a-HfO2 (6.7 OH/nm²), reaction Hf(NEtMe)4 → HfC12H32N4(H)* (in which the surface's O-H bond parts, with what it took from the surface in brackets; Hf(NEtMe)4 = tetrakis(ethylmethylamido)hafnium), surface cell area 1.19 nm² | r2SCAN+rVV10 (remark: this method missed its lab check on barriers; one patch of a glass that a learned potential made) | TS energy relative to separated reactants -1.61 eV